Formula  Symmetry  System  Theory  Remark  Result
amorphous In-Ga oxide (In:Ga = 1:2)  -  O atom (bonded to 1 In and 2 Ga; to 1 In and 3 Ga without the defect; 3.33 Å from the defect) at an O vacancy holding one H (charge -1; as H on metal; the missing O was bonded to 2 In and 1 Ga; nearest metals In at 1.6 Å, Ga at 1.8 Å, In at 2.5 Å, Ga at 3.1 Å and Ga at 3.3 Å)  DFT (r2SCAN)  not checked against measurements; a learned potential made the glass; metals trap two of the electrons, and in HSE06 such forms are almost never as stable as charge +1; without the cell's charged background, about 0.2 eV higher per unit of positive charge; with the core hole its sign may differ  initial-state O 1s binding-energy shift (relative to its element's mean in the defect-free film) -0.39 eV; initial-state O 1s binding-energy shift (relative to the same atom without the defect) -0.38 eV
Al1 C1 Ta2  #194  C-site In  optB86b-vdW on r2SCAN geometries  not checked against measurements  solution energy (against bulk In and diamond) 9.27 eV
atomic Ge incorporated interstitially in a-C:H ([H] = 36 at.%)  -  mean over cells' lowest sites  DFT (r2SCAN)  not checked against measurements; the glass is a bond-switching model; charge or spin leaves the guest in some cells; inside a band  transition level above valence band (+1/0) -0.33 eV
amorphous In2O3  -  O atom (bonded to 3 In; 3.31 Å from the defect) (the higher in coupling of 2 such) at interstitial H (charge +1; as a hydroxyl; nearest metals In at 2.7 Å, In at 2.7 Å, In at 2.7 Å, In at 3.2 Å and In at 3.8 Å)  LAK on r2SCAN geometries  such values missed their lab check; a learned potential made the glass; the structure isn't a minimum in HSE06  quadrupole coupling C_Q of ¹⁷O 4.59 MHz
BF₃ on the clean wurtzite ZnO(10-10) surface  -  coverage 0.75 per nm², intact  RPBE-D3//r2SCAN+rVV10  not checked against measurements  adsorption energy (negative if bound) -1.49 eV
bare (100) face of Si with tilted dimers in p(2×2) periodicity  -  one impact of a neutral 25 eV Kr atom, incident along the normal, aimed at a point 0.1 Å from the highest Si atom, on a line that passes 0.10 Å from Si at the top and 1.82 Å from Si 1.4 Å below the top, slab at 0 K, depths below the host's highest atom, negative above it  r2SCAN molecular dynamics  one trajectory, not a mean  gain in potential energy (at 1.3 fs) 0.01 eV; gain in potential energy (at 9.9 fs) 0.18 eV; gain in potential energy (at 18.5 fs) 0.99 eV; gain in potential energy (at 27.4 fs) 2.95 eV; gain in potential energy (at 37.3 fs) 5.96 eV; gain in potential energy (at 51.5 fs) 3.80 eV
the aqueous cleavage of the Si-Si bond of Si(SiH3)F2-SiH3 (a cluster model of silicon) by water  -  1 further explicit water, in pure water, direct path with no adduct  PBE0-D3(BJ)/SMD//B3LYP-D4  this method missed its lab check  Gibbs energy of the reactant complex relative to the separated reactants (25 °C) 21.1 kJ/mol; Gibbs energy of the transition state relative to the separated reactants (Si-O forms, Si-Si breaks and H transfer, 25 °C) 108.3 kJ/mol; Gibbs energy of the product complex relative to the separated reactants (25 °C) -87.2 kJ/mol
Ge(001)-(2×1)-H surface  -  reaction GeH4(g) + H* → GeH3* + H2(g) (exchange with a surface group; the molecule's Ge atom gives one of its own H atoms to the leaving group, and takes the surface's) at a surface Sn atom next to Ge, 2.56 nm² cell  r2SCAN+rVV10  not checked against measurements  adsorption energy before reaction (negative if bound) -0.21 eV; reaction energy (from the separated reactants to the separated products, at the best site found) -0.53 eV
GeH₂(OH)-SiH₃ cluster model of SiGe at the second transition state of NH₃-mediated Ge–Si bond hydrolysis in water  -  3 further explicit waters, etchant at 1 mol/L, direct path with no adduct; at this point: H transfer  ωB97M-V/SMD//B3LYP-D4  -  intrinsic atomic orbital charge on the central Ge 1.14 e; intrinsic atomic orbital charge on the leaving Si -0.04 e
orthorhombic Hf₀.₅Zr₀.₅O₂ capacitor with TiN(111) electrodes and an excess of 5.6 oxygen atoms per nm²  -  O atom (bonded to 2 Hf at 2.11 to 2.33 Å, 1 Zr at 2.21 Å and 1 La at 2.36 Å; bonded to the added La; 4.1 Å into the orthorhombic Hf0.5Zr0.5O2 from the electrode's outer plane that the polarization points away from) at La on Zr's site (2.9 Å into the orthorhombic Hf0.5Zr0.5O2 from the electrode's outer plane that the polarization points away from) in a stack  r2SCAN ΔSCF  atoms' shifts narrowly missed their lab check; one small model of the interface; the oxide has a head-to-head domain wall; the oxide's binding energies are probably too high  core-level O 1s binding energy (from the Fermi level, calibrated to one measured line) 531.33 eV
hafnium disulfide (HfS₂)  #164  1T polytype, in tension along [2-1-10], other stresses relaxed  r2SCAN+rVV10  past the first instability in r2SCAN+rVV10  stiffness of the softest long-wavelength acoustic wave (at 15% tensile strain) 4.7 GPa; stiffness of the softest long-wavelength acoustic wave (at 22.5% tensile strain) 5.7 GPa
gaseous MoCl5(AsH3)  -  name: (arsine)pentachloromolybdenum  G0W0@ωB97X-D3(BJ)//ωB97X-D3(BJ)  not checked against measurements  binding energy of occupied level 13 (counted from the highest, with levels of like energy grouped) 14.8 eV; binding energy of occupied level 14 (counted from the highest, with levels of like energy grouped) 14.8 eV; binding energy of occupied level 15 (counted from the highest, with levels of like energy grouped) 22.2 eV; binding energy of occupied level 16 (counted from the highest, with levels of like energy grouped) 24.4 eV; binding energy of occupied level 17 (counted from the highest, with levels of like energy grouped) 25.2 eV
gaseous CrO2(OH)(OtBu)⁻  -  doublet, anion of: (tert-butoxo)(hydroxo)dioxochromium  ωB97X-D3(BJ)  -  shortest Cr-O distance (center to ligand) 1.586 Å; longest Cr-O distance (center to ligand) 1.839 Å; smallest O-Cr-O angle 93 degrees; largest O-Cr-O angle 117 degrees
non-crystalline La₂Si₂O₇  -  reaction Si-O + NH3 → Si-NH2 + H-O of one molecule with one Si-O bond, at one 1.62 Å bond picked for a low transition state, with the attacked Si bonded to 4 O, and the leaving O to 1 Si and 2 La at angles of 85° and 125° to the bond  transition-state theory on r2SCAN+rVV10  not checked against measurements; a learned potential made the glass; other bonds change too; may be several orders of magnitude too high; the search is unsure in glasses with a metal; the highest of 3 saddles; a higher saddle may lie on the way; no tunnelling or back reaction  log10 of the rate per bond in s⁻¹ (in equilibrium with the gas at 1 bar, 25 °C) -12.5
Al1 As8 Ga7  #216  Al-site Au, an ordered alloy  r2SCAN with HSE06 band edges  a further charge may be stable  highest stable charge 0.00 e; lowest stable charge -2 e
Hf–O bond cleavage in the hafnium silicate cluster model HfF₃–OSi(OH)₃ by HF with H₃O⁺ in aqueous solution  -  3 further explicit waters, etchant at 1 mol/L, its parts already together, a second alternative to the lowest path found, a path on which the metal first binds the new group  ωB97M-V/SMD//B3LYP-D4  this method missed its lab check; the metal has fewer neighbors than in many solids, so may react far more easily than its film; the metal may hold too few waters; ωB97M-V's barriers on metals are below measured ones; forms with a further bridge, which can be much lower, were left out  Gibbs energy barrier at 25 °C (largest rise from the reactants or any minimum reached first) 33.9 kJ/mol
bare Mo(110)  -  band of the up-and-down vibration of H bonded to three Mo (mixed with the in-plane vibration of H bonded to three Mo; one mode per cell) at the reacting site before the step SiH3* → SiH2* + H* (earlier: SiH4 dissociates at its bond to H), 1.1 nm² cell  r2SCAN+rVV10  -  share of the named motion in the band 63 %
bare Ge(100), with buckled dimers (p(2×2))  -  gain peak (mostly the rock of CH3 bonded to N; the higher in wavenumber of 2 such) in the infrared difference spectrum (after less before, reacting groups only, field normal to the surface, 20 cm-1 line width) of the step Hf(NMe2)4 → Hf(NMe2)3* + NMe2*, 1.3 nm² cell  r2SCAN+rVV10  the product may have lower forms  harmonic wavenumber 1276 cm-1
indium gallium zinc oxide (ZnInGaO₄)  #160  Zn-site Ce, ordered model, charge +2, no free-carrier scattering, 1e20 defects/cm³, averaged over directions  HSE06 (partly with r2SCAN force constants) + T-matrix and Boltzmann transport  the same calculation in r2SCAN missed its lab check on dopants that give free carriers; the real, disordered material conducts heat much less well  lattice thermal conductivity at 300 K (with only the defect's mass change) 20.9 W/(m K)
amorphous In-Ga-O with In:Ga = 1:5  -  O atom (bonded to 1 In and 3 Ga; 3.54 Å from the defect) at an O vacancy (charge +2; the missing O was bonded to 3 Ga; nearest metals Ga at 2.0 Å, Ga at 2.0 Å, Ga at 2.3 Å, Ga at 2.8 Å and Ga at 3.0 Å)  DFT (r2SCAN)  not checked against measurements; a learned potential made the glass; without the cell's charged background, about 0.2 eV higher per unit of positive charge; with the core hole its sign may differ  initial-state O 1s binding-energy shift (relative to its element's mean in the defect-free film) 1.34 eV; initial-state O 1s binding-energy shift (relative to the same atom without the defect) 0.24 eV
ruthenium monosilicide (RuSi)  #221  vacancy-mediated migration of Fe, on Si's site, paired with a vacancy of Si  DFT (r2SCAN)  not checked against measurements  solute-vacancy binding energy (positive if they attract) -0.12 eV
2H-aluminum nitride  -  complex formed by a vacancy on the N sublattice and N-site S, charge +1, spin 1/2, about C1 symmetry, nucleus: S with 4 Al at 2.21 to 2.27 Å, part of the defect, 2.27 Å from the atom with the most spin  r2SCAN on HSE06 geometries  -  quadrupole coupling eQVzz/h of ³³S -3.63 MHz; net spin on the atom (in its Voronoi cell) 0.005 electrons
amorphous Si₃N₄ at surface coverages of 4.3 nm⁻² for NH₂ and 4.3 nm⁻² for NH  -  band of the antisymmetric C-H stretch of CH3 bonded to Si (6 modes per cell) at the reacting site after the step N-H* + SiMe3(NMe2) → N-SiMe3* + HNMe2, 1.2 nm² cell  rev-vdW-DF2  one small patch, and a learned potential made the glass; the product may have lower forms  mean length of the stretching bonds 1.103 Å
In-doped wurtzite CdSe (P6₃mc) with In on 1.39% of the Cd sites (2.4×10²⁰ cm⁻³)  -  periodic array of neutral dopants, at the undoped r2SCAN+rVV10 lattice, no spin-orbit coupling  TASK on r2SCAN geometries  not checked against measurements  dopant scattering potential for electrons (rms matrix element times cell volume, between states 0.30 Å⁻¹ apart and 0.56 eV from the band edge) 350 eV Å³
H-terminated InN(0001) apart from the reaction site  -  reaction Ga(CH3)3(g) + NH2* → NH(Ga(CH3)2)* + CH4(g) (exchange with a surface group; the two bonds swap partners) at a surface In atom, H on three top atoms in four, a neighbouring In bears H, 1.30 nm² cell  r2SCAN+rVV10  other bonds change too; the surface rearranged as it relaxed  zero-point correction to the activation barrier (from the start of the path) -0.18 eV; zero-point correction to the transition-state energy (relative to the separated reactants) -0.09 eV; zero-point correction to the reaction energy (from the separated reactants to the separated products) -0.03 eV
unfunctionalized TiC(100)  -  ordered monolayer of the phosphonic acid C4H11O3P (R-PO(OH)2 → RPO3H* + ½ H2, R = butyl), 3.57 molecules per nm², 1 per cell  optB88-vdW on rev-vdW-DF2 geometries  not checked against measurements; noisy by about 0.05 eV  work function of the uncoated surface 4.70 eV
La on Si's site near the interface of nitrided SiO2 on the polar faces of 4H-SiC  -  2.9 Å into the 4H-SiC from interface 1, the Si face, (0001), of 4H-SiC against nitrided SiO2  HISS  one site in one model; shallow levels aren't counted  stable charge with the Fermi level at the VBM of 4H-SiC 2 e; stable charge with the Fermi level at the CBM of 4H-SiC -1 e
SiH₃N(CH₃)₂(ads) → N(CH₃)₂(ads) + SiH₃(ads) on Si-terminated WSi₂(112) (tetragonal phase) precovered with 18.5×10¹⁴ W atoms/cm²  -  1.24 nm² cell  rev-vdW-DF2  this method missed its lab check on clean surfaces' barriers; the barrier may be too high, as the path starts above the reactants' lowest state; the layer is metastable; further bonds break past the saddle  energy of the transition state relative to the gas-phase reactant -2.98 eV
P-4m2 InAlP₂ doped with 1.4×10²¹ cm⁻³ Si (12.5% of the In sites)  -  ordered alloy, periodic array of neutral dopants, at the undoped r2SCAN lattice, no spin-orbit coupling  TASK on r2SCAN geometries  not checked against measurements  energy of the conduction valley at 0.21 of the way from Γ to Z relative to the band edge (undoped host) 0.108 eV; change on doping in the energy of the conduction valley at 0.21 of the way from Γ to Z relative to the band edge 0.014 eV; energy of the conduction valley at R relative to the band edge (undoped host) 0.102 eV; change on doping in the energy of the conduction valley at R relative to the band edge -0.040 eV
α-germanium selenide  -  Ge-site vanadium  r2SCAN+rVV10 with HSE06 band edges  less sure for a partly filled d or f shell; a charge may not be stable; this method missed its lab check  transition level above valence band (0/-1) 1.34 eV; transition level below conduction band (0/-1) 0.02 eV; transition level above valence band (-1/-2) 1.34 eV; transition level below conduction band (-1/-2) 0.01 eV
a bilayer of GaSe-type GaInS2 (S-In-Ga-S from the bottom) on GaSe in AbbA BccB stacking  -  sites lettered from the bottom, anions in capitals, strained to a common lattice  optB86b-vdW  not checked against measurements  electrostatic potential step (vacuum above minus below) 235.0 mV; interlayer shear mode of rigid layers 14.1 cm-1; interlayer breathing mode of rigid layers 26.7 cm-1
CuInP₂S₆-type monolayer of CuYP₂S₆  -  relaxed from a polar start, dipole pointing up  PBEsol with spin-orbit coupling  not checked against measurements; another form is lower than the polar one  calculated band gap 1.85 eV